cubic Y2O3 (space group Ia-3), Ce substituting for Y (site 1 of 2), 1 in 16
functional: optPBE-vdW
remark: doubtful: it includes the strain energy of another functional's geometry
substitution energy E_sub: 0.89 eV

m-NbLaO₄, lutetium atom occupying a niobium lattice site, on 1 of 4 sublattice sites
functional: vdW-DF2
remark: doubtful: it includes the strain energy of another functional's geometry
substitution energy E_sub: 3.53 eV

SnCu₂Au₂ (space group P4/mbm), aluminum atom occupying a tin lattice site, on 1 of 6 sublattice sites
functional: GGA-PBEsol
substitution energy E_sub: -0.28 eV

Sr2PdSn3 (space group Fmmm), Pt substituting for Pd, 1 in 4
functional: vdW-DF-cx
remark: doubtful: it includes the strain energy of another functional's geometry
substitution energy E_sub: -0.13 eV